We ran DFT-PBEsol on the (001) face of Cu1 La1 Zr1 [No. 63] (thickness t = 7.4 Å) and found that its density of states within about 0.2 eV of the Fermi level is 1.382 states/eV per atom.

We ran SCAN+rVV10 on C2 Eu1 [No. 139] and found that its density of states within about 0.2 eV of the Fermi level is 1.617 states/eV per atom, its mean Fermi velocity is 0.886 10⁵ m/s, its spin polarisation near the Fermi level is 93.38 % and its largest spin moment on one atom is 6.445 μB.

We ran r2SCAN+rVV10 on the (11-20) face of Ni3 Ru5 [No. 187] (thickness t = 4.0 Å) and found that its density of states within about 0.2 eV of the Fermi level is 1.663 states/eV per atom.

When Te1 Ti5 [No. 65] is calculated with DFT-PBEsol, the density of states within about 0.2 eV of the Fermi level is 1.331 states/eV per atom, the shear modulus (Hill average) is 33.89 GPa, the Young's modulus (Hill average) is 92.87 GPa, the Poisson's ratio (Hill average) is 0.370, the longitudinal speed of sound in a polycrystal is 5.260 km/s and the transverse speed of sound in a polycrystal is 2.388 km/s.

When the (100) face of N5 Nb3 Ti2 [No. 12] (thickness t = 10.2 Å) is calculated with r2SCAN+SOC, the density of states within about 0.2 eV of the Fermi level is 0.400 states/eV per atom.

We ran r2SCAN-L on a film, in (110) orientation, of Ga1 Mg4 Zn1 (approximately 12 Å thick) (remark: doubtful) and found that its density of states within about 0.2 eV of the Fermi level is 0.466 states/eV per atom.

When La2IrPd [Fm-3m] is calculated with DFT (r2SCAN), the density of states within about 0.2 eV of the Fermi level is 0.575 states/eV per atom and the mean Fermi velocity is 5.806 10⁵ m/s.

We ran vdW-DF-C09 on Ti1 V3 [No. 63] and found that its density of states within about 0.2 eV of the Fermi level is 1.659 states/eV per atom.